Crystal; Space group; System; Functional; Remark; Highest phonon wavenumber at q = 0 (without LO–TO splitting) [1/cm]
Rb3LuCl6; R-3; -; r2SCAN; without LO-TO splitting; 273
Ga4Te3Se; P3m1; at 6 GPa; LDA; without LO-TO splitting; 325
hexagonal BLi; P63/mmc, #194; fixed IrB cell; SOGGA; without LO-TO splitting; 606
tetragonal CdHf5; P4/mmm, #123; -1% axial strain in the [100] direction; PBEsol; without LO-TO splitting; 143